monoclinic TaHfSe$_4$ in C2/m by r2SCAN+rVV10 => ε$_2$ at 0.5 eV excluding the intraband (Drude) term 1.6, ε$_2$ at 0.75 eV excluding the intraband (Drude) term 1.9, ε$_2$ at 1 eV excluding the intraband (Drude) term 3.2, ε$_2$ at 1.25 eV excluding the intraband (Drude) term 5.9, ε$_2$ at 1.5 eV excluding the intraband (Drude) term 9.4, ε$_2$ at 2 eV excluding the intraband (Drude) term 11
monoclinic PbInOsTh$_2$ in P2$_1$/m by DFT-r2SCAN => Th-6d N(E$_F$) per eV per Th atom 0.65, Th-5f N(E$_F$) per eV per Th atom 0.18, Os-5d N(E$_F$) per eV per Os atom 0.18, In-5s N(E$_F$) per eV per In atom 0.068, In-5p N(E$_F$) per eV per In atom 0.31, Pb-6s N(E$_F$) per eV per Pb atom 0.036
triclinic BaI$_3$ in P$\bar{1}$ by r2SCAN+rVV10 => V$_{zz}$ at the Ba nucleus 2.78 ×10²¹ V/m², EFG asymmetry parameter η at the Ba site 0.41, absolute value of the nuclear quadrupole coupling constant of barium 15.9 MHz, highest-frequency Ba NQR line 8.15 MHz
triclinic NbAg$_2$CsCl$_8$ in P$\bar{1}$ by r2SCAN+rVV10 => energy above the hull (EAH) 91 meV atom⁻¹, cohesive energy 3.40 eV per atom, crystallographic density D$_x$ 3.49 g/cm3
Ba3Pt2Sb3 in Cmcm, 121Sb Mössbauer spectrum by r2SCAN+rVV10 => average isomer shift relative to InSb 0.88 mm/s
rhombohedral ZrSrAs$_2$ in R3m by r2SCAN+rVV10 => theoretical E$_{gap}$ 0.0 eV
cubic HfAu$_3$Te$_4$ in P$\bar{4}$3m by r2SCAN+rVV10 => elastic tensor component C$_{11}$ 53.2 GPa, elastic tensor component C$_{12}$ 22.2 GPa, elastic tensor component C$_{44}$ 16.8 GPa
triclinic C$_{26}$H$_{22}$Cl$_2$IrN$_6$ in P$\bar{1}$ by r2SCAN+rVV10 => V$_{zz}$ at the Cl nucleus 22.9 ×10²¹ V/m², EFG asymmetry parameter η at the Cl site 0.11, absolute value of the nuclear quadrupole coupling constant of chlorine 45.2 MHz, highest-frequency Cl NQR line 22.7 MHz
weberite-type InMgAg$_2$F$_7$ by DFT-r2SCAN => average Bader volume of Ag 20.0 Å^3, average Bader volume of Mg 4.4 Å^3, average Bader volume of In 11.2 Å^3, average Bader volume of F 14.1 Å^3
FeNiPt2 in P4/mmm by DFT-r2SCAN => Fermi-level density of states 0.98 per eV per atom
tetragonal Ni$_4$YB$_2$ in P4$_2$/mnm by DFT-r2SCAN => Fermi-level density of states 0.47 per eV per atom
Sc4Mo2Al3C3 in C2/c by DFT-r2SCAN => minimum molybdenum–carbon bond distance d$_{min}$ 2.08 Å, minimum scandium–carbon bond distance d$_{min}$ 2.27 Å, first-neighbor distance r(Al–Al) 2.68 Å
orthorhombic GdNaGeO$_4$ in Pnma by DFT-r2SCAN => V$_{zz}$ at the Na nucleus 1.18 ×10²¹ V/m², EFG asymmetry parameter η at the Na site 0.27, absolute value of the nuclear quadrupole coupling constant of sodium 2.96 MHz, highest-frequency Na NQR line 1.50 MHz, V$_{zz}$ at the Gd nucleus 16.1 ×10²¹ V/m², EFG asymmetry parameter η at the Gd site 0.41
rhombohedral SnIn$_4$CuS$_8$ in R3m by DFT-r2SCAN => n(Cu 3d) per atom summed over filled states 9.7, occupied Cu 3d band centre relative to E$_F$ -2.31 eV, n(In 5s) per atom summed over filled states 0.9, occupied In 5s band centre relative to E$_F$ -7.62 eV, n(In 5p) per atom summed over filled states 1.5, n(Sn 5s) per atom summed over filled states 1.5
tetragonal Cr$_4$AlPdS$_8$ in I$\bar{4}$m2 by DFT-r2SCAN => minimum aluminum–sulfur bond distance d$_{min}$ 2.30 Å, minimum chromium–sulfur bond distance d$_{min}$ 2.34 Å, minimum palladium–sulfur bond distance d$_{min}$ 2.34 Å
monoclinic YSi$_4$B$_{18}$C in C2/m by r2SCAN shifted to the HSE06 gap => theoretical absorption onset relative to the band gap 0.41 eV, direct absorption onset at α = 10 μm⁻¹ 3.02 eV, 589 nm absorption coefficient due to k-conserving transitions 0.00 per μm, ideal solar conversion efficiency of a 0.5 micron thick PV cell without phonon-assisted absorption 11.3 %